DFT results

Crystal, Space group, Theory, Result
Cu₃Fe₄AuO₈, R3̄m, r²SCAN+U, density 6.56 g/cm³; energy above competing phases 65 meV/atom
HfTiNb₂O₆N₂, P1̄, DFT-r2SCAN, density 6.88 g/cm³; energy above competing phases 35 meV/atom; cohesive energy 6.95 eV/atom
GeNb₉O₉Br₂₀F, Cm, DFT-r2SCAN, density 4.53 g/cm³; energy above competing phases 31 meV/atom; cohesive energy 4.58 eV/atom
LiCuMn₅Te₈, P4̄2m, DFT-r2SCAN, density 4.97 g/cm³; energy above competing phases 127 meV/atom; cohesive energy 3.07 eV/atom; states at Fermi level 0.41 per eV per atom